First-principles data

Q: What does r2SCAN+rVV10 give for Ag3TaSe4 in P-43m?
A: The mean phonon frequency (Ag) is 90 cm-1, the mean phonon frequency (Ta) is 148 cm-1 and the mean phonon frequency (Se) is 160 cm-1.

Task: estimate the r2SCAN+rVV10 and r2SCAN result for La2Se2S in Cmc21.
Answer: largest shear thickness coupling k2 2.9 %, largest clamped film e31f 0.62 C/m² and largest harvesting figure 2.3 GPa

Measurements on Ag3Sn (Cu3Ti type (oP8), Pmmn) find a resistivity of 12.5 μΩ cm.
Task: estimate the PBEsol + spin-orbit coupling result for Ag3Sn in I4/mmm.
Answer: resistivity at 300 K (a) 8.8 μΩ cm and resistivity at 300 K (c) 12 μΩ cm

Task: estimate the r2SCAN result for Rb10SrSn12 in I-43m (remark: without LO-TO splitting).
Answer: top optical phonon 151 cm-1

Task: estimate the r2SCAN result for YAlGe in Cmcm.
Answer: resistivity rise at 300 K 0.37 % per K, resistivity at 77 K 2.5 μΩ cm, resistivity of 8nm wire along best of three axes at 300 K 30 μΩ cm, current weighted mean free path at 300 K 13 nm, Drude lifetime at 300 K 15 fs and electronic thermal conductivity by Wiedemann Franz at 300 K 40 W/(m K)

Task: estimate the r2SCAN+rVV10 and r2SCAN result for SrCaMgSbP in Cmc21.
Answer: largest shear thickness coupling k2 4.9 %, largest clamped film e31f 0.71 C/m² and largest harvesting figure 3.8 GPa

Q: What does r2SCAN+rVV10 give for Ca6N2Te3 in R-3c?
A: The energy of formation is -1.58 eV/atom.

Q: What does r2SCAN give for α-Si3N4 in P31c?
A: The highest polar longitudinal frequency is 1126 cm-1.

Q: What does r2SCAN give for CuAu-ordered GaAs0.5P0.5 in P-4m2?
A: The highest polar longitudinal frequency is 371 cm-1.

Task: estimate the r2SCAN result for Ca3InP3 in Pnma (calculated at 600 K).
Answer: lattice thermal conductivity 1.2 W/(m K), isotopically pure lattice thermal conductivity 1.2 W/(m K), lattice thermal conductivity in 100 nm grains 1.1 W/(m K), lattice thermal diffusivity 0.73 mm²/s, isochoric heat capacity 1.68 MJ/(m³ K) and heat capacity weighted anharmonic linewidth percent of frequency 4.2

Task: estimate the HSE06 + spin-orbit coupling result for hole transport in Mg2SiO4 in Cmc21.
Answer: highest power factor over relaxation time (300 K) 26 ×10¹⁰ W/(m K² s), highest power factor over relaxation time (600 K) 39 ×10¹⁰ W/(m K² s) and highest power factor over relaxation time (900 K) 45 ×10¹⁰ W/(m K² s)

Q: What does r2SCAN give for CuMgRhO4 in Imma?
A: The vibrational free energy (50 K) is 70 meV/atom, the vibrational free energy (100 K) is 69 meV/atom, the vibrational free energy (200 K) is 63 meV/atom, the vibrational free energy (298 K) is 49 meV/atom, the vibrational free energy (600 K) is -27 meV/atom and the vibrational free energy (1000 K) is -184 meV/atom.